Calculated properties

Crystal; Space group; Functional; Mixing enthalpy with respect to C2/m Cs2WO2F4 and C2/m K2WO2F4 [meV atom⁻¹]
monoclinic CsKWO2F4; Cm; optB88-vdW; 19.46